OH-terminated m-HfO2(-111) (terminal OH: 2.3 nm⁻², bridging OH: 2.3 nm⁻²), Hf atom (in C9H17HfN2; bonded to 2 N and 5 C, and to 2 O of the surface) of the adsorbed product of the step O-H* + HfCp(NMe2)3 → O-Hf(C5H5)(NMe2)2* + HNMe2, coverage 0.76 per nm²
functional: r2SCAN+rVV10
remark: the product may have lower forms
height h above the top non-H atom of the adsorbate-free slab: 1.0 angstrom